{"formula": "CH₃C(O)CHC(CH₂)O on the Ni/Si-terminated NiSi(010) surface (b < a < c setting)", "xc": "RPBE//rev-vdW-DF2", "remark": "the same calculation in rev-vdW-DF2 missed its lab check", "formation energy relative to CH₄(g), H₂O(g) and H₂(g) [eV]": 5.32}
{"formula": "Rh(111) with adsorbed CH₂C(O)CHCCHCH", "xc": "rev-vdW-DF2", "remark": "this method missed its lab check", "formation energy relative to CH₄(g), H₂O(g) and H₂(g) [eV]": 5.51}
{"formula": "surface-bound SiHI on silicon-terminated CoSi₂(111)", "xc": "RPBE//rev-vdW-DF2", "remark": "the same calculation in rev-vdW-DF2 missed its lab check", "formation energy relative to SiH₄(g), HI(g) and H₂(g) [eV]": -1.16}
{"formula": "adsorbed Al(CH₃CH(CH₂)CH₃)(CH₂CHCH₂) on the mixed Al–Rh-terminated (110) facet of RhAl", "xc": "optB88-vdW//rev-vdW-DF2", "remark": "the same calculation in rev-vdW-DF2 missed its lab check", "ΔE_f (vs. Al(s), CH₄(g), H₂(g)) [eV]": 3.26}
{"formula": "TaNCl₄* on the N-terminated ε-TaN(101̄1) surface", "xc": "optB88-vdW//rev-vdW-DF2", "remark": "the same calculation in rev-vdW-DF2 missed its lab check; some starts fell apart, so it may be short-lived", "formation energy referenced to solid Ta and gas-phase HCl, NH₃ and H₂ [eV]": -7.70}
{"formula": "CH3C adsorbed on W(110)", "xc": "RPBE//rev-vdW-DF2", "remark": "the same calculation in rev-vdW-DF2 missed its lab check", "energy of formation from CH₄(g) and H₂(g) [eV]": 1.04}
{"formula": "O vacancy close to the interface between SiO₂ and 4H-SiC(112̄0)", "case": "3.1 Å into the amorphous SiO2 from interface 1, at a site bonded to 2 Si, Fermi level at the VBM of 4H-SiC, against O2 molecules", "xc": "HISS", "remark": "one site in one model; not checked against measurements", "defect formation energy E_f for q = 0 [eV]": 5.46}
{"formula": "adsorbed Ir atom on fcc-Ir(110)", "case": "unreconstructed surface, larger 160-site supercell", "xc": "RPBE", "remark": "not checked against measurements", "bulk-referenced formation energy [eV]": 0.61}
{"formula": "H interstitial near the SiO₂–Si(110) interface", "case": "2.2 Å into the Si from interface 1, bonded to 2 Si at charge +1, bonded to 1 Si at charge -1, Fermi level at the VBM of Si, against H2 molecules", "xc": "DFT-r2SCAN", "remark": "one site in one model; not checked against measurements", "defect formation energy E_f for q = +1 [eV]": 0.67, "defect formation energy E_f for q = 0 [eV]": 1.61, "defect formation energy E_f for q = -1 [eV]": 2.10}
{"formula": "oxygen vacancy near the interface of silicon (001) with HfO₂", "case": "5.3 Å into the amorphous HfO2 from interface 1, the upper (001) face of Si against HfO2, at a site bonded to 3 Hf, Fermi level at the VBM of Si, against O2 molecules", "xc": "DFT-HSE06", "remark": "one site in one model; the defect moves or rebonds away from this site; not converged with the cell's size; a lower structure may be missing; not checked against measurements", "defect formation energy E_f for q = +2 [eV]": 2.20}
{"formula": "interstitial F in a non-crystalline In-Ga-Zn mixed oxide (In:Ga:Zn = 4:1:1 by moles of metal)", "case": "fluoride site at q = -1, F–In bond lengths 2.08, 2.15 and 2.26 Å, E_F at the CBM, referenced to ½F₂", "xc": "HISS", "remark": "a learned potential made the glass; not checked against measurements; one site in one model", "E^f (q = -1) [eV]": -3.43}
{"formula": "adsorbed BH on Mo(110) with preadsorbed B at 23.2 atoms/nm²", "case": "1.12 nm² of surface per periodic cell", "xc": "rev-vdW-DF2", "remark": "this method missed its lab check on clean surfaces", "energy of formation from BH₃(g) and H₂(g) [eV]": -2.08, "adsorption energy difference from the bare surface (positive if weaker) [eV]": -0.42}